First-principles data

Within PET-OMat-S (machine-learned potential), indium aluminum nitride (InAlN₂) [P3m1] (-1% [0001] uniaxial strain) is found to have a minimum optical phonon frequency ω_min at the Γ point (imaginary modes negative) of 149.8 1/cm.

Within PBE+D3(BJ), InGa₃SeS₃ [P3m1] is found to have an E_f of -0.63 eV per atom.